formula & space group & system & functional & remark & result & measured \\
\hline
orthorhombic CoNiAgIr & Pmm2 & using the CoNiAgCu cell parameters & r²SCAN+rVV10 & - & calculated band gap 0.0 eV & - \\
trigonal AlSiCN & P3m1 & - & r²SCAN & - & volume 10 Å³/atom & - \\
cubic Na$_2$CdZnF$_6$ & Fm$\bar{3}$m & - & GGA-PBEsol & without LO-TO splitting & top optical phonon 545 cm-1 & - \\
NbSbP2O10 & P4mm & +0.8% biaxial strain in the (001) plane & r²SCAN & - & energy relative to the unstrained cell 1.848 meV/atom; mean in-plane stress, positive in tension 3.148 GPa & - \\
rhombohedral CuF$_3$ & R$\bar{3}$c & - & PET-OMAD-S (machine-learned potential) & - & volume 12 Å³/atom & - \\
PbLu2O4 & Cmcm & - & HSE & - & calculated band gap 3.6 eV & - \\
rhombohedral GeSn$_4$S$_5$ & R$\bar{3}$m & - & r²SCAN & - & density 4.999 g/cm³; mean distance to the nearest neighbour 2.852 Å; lattice constant a 4.046 Å; lattice constant c 49.75 Å; mean distance from the Ge site to its 6 nearest neighbours 2.766 Å & - \\
sulvanite-type Cu$_3$VTe$_4$ & - & - & GGA-PBEsol & - & calculated smallest direct gap 0.889 eV & - \\
monoclinic YAgSn$_2$S$_4$ & P2/m & uniaxial strain ε = -1% along [001] & r²SCAN & - & lattice constant a 6.889 Å; lattice constant b 4.029 Å; lattice constant c 7.039 Å; density 5.060 g/cm³; mean distance to the nearest neighbour 2.799 Å; shortest distance from Y to its first shell of neighbours 2.749 Å & - \\
tetragonal La$_2$Zr$_2$O$_5$Te$_2$ & I4/mmm & - & r²SCAN & - & mean electron mass 0.81 m_e & - \\
cubic SnCoGe & F$\bar{4}$3m & - & HSE & - & density of states within about 0.2 eV of the Fermi level 0.380 states/eV per atom & - \\
ordered K$_{0.5}$Rb$_{1.5}$LiBi & Pm, monoclinic & - & r²SCAN & - & volume 41 Å³/atom & - \\
trigonal TlPbGaF$_6$ & P3 & - & WC & - & mean electron mass 0.70 m_e & - \\
tetragonal K$_2$NaLiTe$_2$ & P$\bar{4}$m2 & - & r²SCAN & doubtful & hole mass (harmonic mean over directions) 0.773 m_e & - \\
tetragonal AgSc$_2$In & P4/mmm & - & DFT-LDA & - & density of states within about 0.2 eV of the Fermi level 1.114 states/eV per atom & - \\
orthorhombic Ti$_2$V$_2$CN$_3$ & Cmmm & - & PET-OMat-S (machine-learned potential) & - & energy of formation -1.2 eV/atom & - \\
cubic CaTiF$_6$ & Fm$\bar{3}$m & - & DFT-LDA & - & calculated smallest direct gap 4.889 eV & - \\
Ta2O5 & Cmmm & +4.5% shear strain between [001] and [100] & PBEsol+D3(BJ)-ATM & - & mean electronic relative permittivity 5.410; long-wavelength refractive index (mean over directions) 2.326 & unstrained Ta2O5 (phase not stated): electronic permittivity 4.84 (from refractive index squared), refractive index 2.24 (single crystal, at 514.5 nm) \\
tetragonal VCo$_3$Al$_2$ & P4/mmm & uniaxial strain ∥ [001]: +2.4%, transverse dimensions constant & PBEsol+SOC & - & calculated band gap 0.0 eV & - \\
rhombohedral La$_2$ZnPtO$_6$ & R$\bar{3}$ & - & evGW@r²SCAN & - & calculated band gap 4.2 eV & - \\
wurtzite ZnSe & P6$_3$mc & shear strain of +1.8% between the [11$\bar{2}$0] and [1$\bar{1}$00] directions & WC & - & energy relative to the unstrained cell 0.509 meV/atom; shear stress 0.410 GPa & - \\
tetragonal SiGe & P$\bar{4}$m2 & - & PBEsol on HSE06 bands + spin-orbit coupling & doubtful & electron mobility at 300 K (mean over directions) 1028 cm²/(V s); electron mobility at 300 K (in the basal plane) 1355 cm²/(V s); electron mobility at 300 K (along c) 373.0 cm²/(V s); electron mobility at 300 K (along the stress) 1355 cm²/(V s); electron mobility at 300 K (across the stress, on average) 864.0 cm²/(V s); hole mobility at 300 K (mean over directions) 1406 cm²/(V s) & - \\
orthorhombic B$_2$PAs & Pmc2$_1$ & - & PBEsol+D3(BJ) & - & lowest optical phonon at the zone centre (negative if imaginary) 136.3 cm⁻¹ & - \\
monoclinic TaTi$_2$Mo$_3$Al$_2$ & C2 & - & HSE & - & energy of formation -0.2 eV/atom & - \\
TiRhP & F-43m & - & GGA-PBEsol & - & lowest optical phonon at the zone centre (negative if imaginary) 281.3 cm⁻¹; mean electronic relative permittivity 17.51; mean lattice thermal conductivity at 300 K 34.81 W/(m K); mean lattice thermal conductivity at 300 K with a single isotope of each element 35.56 W/(m K); long-wavelength refractive index (mean over directions) 4.185; birefringence (extraordinary less ordinary index) 0.000 & - \\
tetragonal SrCoAl$_6$ & P4/mmm & - & r²SCAN & - & resistivity from phonons at 300 K (in the basal plane) 12.86 μΩ cm; resistivity from phonons at 300 K (along c) 25.83 μΩ cm; electron-phonon coupling constant λ 0.318; electrons' mean free path at 300 K 9.722 nm & - \\
Ti2Ru4IrAl3 & P4mm & - & PET-OMat-S (machine-learned potential) & - & lowest optical phonon at the zone centre (negative if imaginary) 67.06 cm⁻¹ & - \\
monoclinic SiAs & - & - & DFT-LDA & - & volume 21 Å³/atom & - \\
rhombohedral Hf$_3$ZrN$_3$ & R3m & - & OFR2 & - & density of states within about 0.2 eV of the Fermi level 0.609 states/eV per atom & - \\
CV2 & P-3m1 & +3.6% shear strain between [0001] and [1-100] & MACE-MPA-0 (machine-learned potential) & - & energy relative to the unstrained cell 2.278 meV/atom; shear stress 1.754 GPa & - \\
Ba3SrN4I2 & P1 & - & PET-OMat-S (machine-learned potential) & - & volume 27 Å³/atom & - \\
tetragonal Ti$_5$VAu$_2$ & P$\bar{4}$m2 & - & PET-OMat-S (machine-learned potential) & - & energy of formation -0.3 eV/atom & - \\